Simulation summary

Formula, Case, Method, Remark, "dE_f/dε for biaxial strain in the (001) plane, tension positive, q = 0 [meV/%]", "∂E_form/∂ε for [100] uniaxial loading with free lateral relaxation, tensile strain positive, charge 0 [meV/%]"
m-HfO₂, "Fe_{Hf} defect, charge-state-specific ground-state geometry", r2SCAN, the spin is unsure; the supercell may bias an open shell's anisotropy; not checked against measurements, 110, 23